* ZnSe₀.₅₁₁Te₀.₄₈₉ [F4̄3m], randomly mixed alloy: DFT-HSE06 calculated bandgap 2.1 eV
* (011̄2) delafossite AgScO₂ surface [R3̄m], terminated by O over AgSc, from the bulk band edges: DFT-HSE06 EA 2.6 eV